| Formula | Space group | Case | Theory | Result | expt. |
|---|---|---|---|---|---|
| As2Cd | I4_122 | temperature: 300, bands: hse06, carriers: holes, doping: 19 | AMSET without the carriers' screening of phonons (r²SCAN's bands fitted to HSE06's, with spin-orbit coupling) | AMSET-calculated hole mobility μh at 300 K 86 cm²/Vs; hole drift mobility along the second-best axis at T = 300 K from AMSET 58 cm²/Vs; fraction of hole scattering due to polar phonons in the pure crystal at 300 K 99 %; polar optical phonon scattering rate of holes in the pure crystal at 300 K 42.5 per ps; hole drift mobility μ computed using AMSET at a carrier density of 10¹⁹ cm⁻³ and 300 K 62 cm²/Vs; σ (p = 10¹⁹ cm⁻³, 300 K, AMSET) 99 S/cm | hole mobility = 100 cm²/(V s) (300 K) |
| O2Ti(B) | C2/m | temperature: 300, bands: hse06, carriers: holes, doping: 19 | AMSET (r²SCAN's bands fitted to HSE06's, without spin-orbit coupling) | AMSET-calculated hole mobility μh at 300 K 9 cm²/Vs; hole drift mobility along the second-best axis at T = 300 K from AMSET 7 cm²/Vs; fraction of hole scattering due to polar phonons in the pure crystal at 300 K 78 %; polar optical phonon scattering rate of holes in the pure crystal at 300 K 32.2 per ps; hole drift mobility μ computed using AMSET at a carrier density of 10¹⁹ cm⁻³ and 300 K 7 cm²/Vs; σ (p = 10¹⁹ cm⁻³, 300 K, AMSET) 12 S/cm | - |
| BaLi2Se4Si | I-42m | temperature: 300, bands: hse06, carriers: holes, doping: 19 | AMSET (r²SCAN's bands fitted to HSE06's, with spin-orbit coupling) | AMSET-calculated hole mobility μh at 300 K 18 cm²/Vs; hole drift mobility along the second-best axis at T = 300 K from AMSET 20 cm²/Vs; fraction of hole scattering due to polar phonons in the pure crystal at 300 K 98 %; polar optical phonon scattering rate of holes in the pure crystal at 300 K 125.5 per ps; hole drift mobility μ computed using AMSET at a carrier density of 10¹⁹ cm⁻³ and 300 K 28 cm²/Vs; σ (p = 10¹⁹ cm⁻³, 300 K, AMSET) 46 S/cm | - |
| Au3TaTe4 | P-43m | temperature: 300, bands: hse06, carriers: holes, doping: 19 | AMSET without the carriers' screening of phonons (r²SCAN's bands fitted to HSE06's, with spin-orbit coupling) | AMSET-calculated hole mobility μh at 300 K 294 cm²/Vs; hole drift mobility along the second-best axis at T = 300 K from AMSET 294 cm²/Vs; fraction of hole scattering due to polar phonons in the pure crystal at 300 K 94 %; polar optical phonon scattering rate of holes in the pure crystal at 300 K 16.5 per ps; hole drift mobility μ computed using AMSET at a carrier density of 10¹⁹ cm⁻³ and 300 K 177 cm²/Vs; σ (p = 10¹⁹ cm⁻³, 300 K, AMSET) 284 S/cm | - |
| Ag2CdSe4Sn | I-4 | temperature: 300, bands: hse06, carriers: holes, doping: 19 | AMSET without the carriers' screening of phonons (r²SCAN's bands fitted to HSE06's, with spin-orbit coupling) | AMSET-calculated hole mobility μh at 300 K 47 cm²/Vs; hole drift mobility along the second-best axis at T = 300 K from AMSET 38 cm²/Vs; fraction of hole scattering due to polar phonons in the pure crystal at 300 K 91 %; polar optical phonon scattering rate of holes in the pure crystal at 300 K 51.4 per ps; hole drift mobility μ computed using AMSET at a carrier density of 10¹⁹ cm⁻³ and 300 K 31 cm²/Vs; σ (p = 10¹⁹ cm⁻³, 300 K, AMSET) 50 S/cm | - |
| ScAlCO | R-3m | temperature: 300, bands: hse06, carriers: holes, doping: 19 | AMSET without the carriers' screening of phonons (r²SCAN's bands fitted to HSE06's, with spin-orbit coupling) | AMSET-calculated hole mobility μh at 300 K 124 cm²/Vs; hole drift mobility along the second-best axis at T = 300 K from AMSET 186 cm²/Vs; fraction of hole scattering due to polar phonons in the pure crystal at 300 K 69 %; polar optical phonon scattering rate of holes in the pure crystal at 300 K 17.1 per ps; hole drift mobility μ computed using AMSET at a carrier density of 10¹⁹ cm⁻³ and 300 K 73 cm²/Vs; σ (p = 10¹⁹ cm⁻³, 300 K, AMSET) 117 S/cm | - |
| RuSi2 | Cmce | temperature: 300, carriers: holes, doping: 19 | AMSET in r²SCAN with spin-orbit coupling | AMSET-calculated hole mobility μh at 300 K 1152 cm²/Vs; Seebeck coefficient calculated with AMSET at 300 K and a hole concentration of 10¹⁹ cm⁻³ 100 μV K⁻¹; (S²σ)_max for hole doping (AMSET, T = 300 K) 10.8 μW/(cm K²) | - |
| BaBeSe4Si | Ama2 | temperature: 300, bands: hse06, carriers: holes, doping: 19 | AMSET (r²SCAN's bands fitted to HSE06's, with spin-orbit coupling) | AMSET-calculated hole mobility μh at 300 K 10 cm²/Vs; hole drift mobility along the second-best axis at T = 300 K from AMSET 12 cm²/Vs; fraction of hole scattering due to polar phonons in the pure crystal at 300 K 99 %; polar optical phonon scattering rate of holes in the pure crystal at 300 K 148.1 per ps; hole drift mobility μ computed using AMSET at a carrier density of 10¹⁹ cm⁻³ and 300 K 17 cm²/Vs; σ (p = 10¹⁹ cm⁻³, 300 K, AMSET) 28 S/cm | - |
| Sc3Au3Sb4 | I-43d | temperature: 300, bands: hse06, carriers: holes, doping: 19 | AMSET without the carriers' screening of phonons (r²SCAN's bands fitted to HSE06's, with spin-orbit coupling) | AMSET-calculated hole mobility μh at 300 K 45 cm²/Vs; hole drift mobility along the second-best axis at T = 300 K from AMSET 45 cm²/Vs; fraction of hole scattering due to polar phonons in the pure crystal at 300 K 76 %; polar optical phonon scattering rate of holes in the pure crystal at 300 K 23.6 per ps; hole drift mobility μ computed using AMSET at a carrier density of 10¹⁹ cm⁻³ and 300 K 38 cm²/Vs; σ (p = 10¹⁹ cm⁻³, 300 K, AMSET) 60 S/cm | - |
| half-Heusler PtSbSc | - | - | AMSET without the carriers' screening of phonons (r²SCAN's bands fitted to HSE06's, with spin-orbit coupling) | AMSET-calculated hole mobility μh at 300 K 530 cm²/Vs; (S²σ)_max for hole doping (AMSET, T = 300 K) 25.1 μW/(cm K²); Seebeck coefficient calculated with AMSET at 300 K and a hole concentration of 10¹⁹ cm⁻³ 229 μV K⁻¹; maximum p-type thermoelectric figure of merit at 300 K (assumed κL) 0.53; hole drift mobility along the second-best axis at T = 300 K from AMSET 530 cm²/Vs; polar optical phonon scattering rate of holes in the pure crystal at 300 K 9.9 per ps | - |
| BiLiNbTc | F-43m | temperature: 300, bands: hse06, carriers: holes, doping: 19 | AMSET without the carriers' screening of phonons (r²SCAN's bands fitted to HSE06's, with spin-orbit coupling) | AMSET-calculated hole mobility μh at 300 K 174 cm²/Vs; hole drift mobility along the second-best axis at T = 300 K from AMSET 174 cm²/Vs; fraction of hole scattering due to polar phonons in the pure crystal at 300 K 75 %; polar optical phonon scattering rate of holes in the pure crystal at 300 K 16.4 per ps; hole drift mobility μ computed using AMSET at a carrier density of 10¹⁹ cm⁻³ and 300 K 151 cm²/Vs; σ (p = 10¹⁹ cm⁻³, 300 K, AMSET) 243 S/cm | - |
| Pb8S11 | C2 | temperature: 300, bands: hse06, carriers: holes, doping: 19 | AMSET (r²SCAN's bands fitted to HSE06's, with spin-orbit coupling) | AMSET-calculated hole mobility μh at 300 K 51 cm²/Vs; hole drift mobility along the second-best axis at T = 300 K from AMSET 46 cm²/Vs; fraction of hole scattering due to polar phonons in the pure crystal at 300 K 96 %; polar optical phonon scattering rate of holes in the pure crystal at 300 K 72.5 per ps; hole drift mobility μ computed using AMSET at a carrier density of 10¹⁹ cm⁻³ and 300 K 95 cm²/Vs; σ (p = 10¹⁹ cm⁻³, 300 K, AMSET) 152 S/cm | - |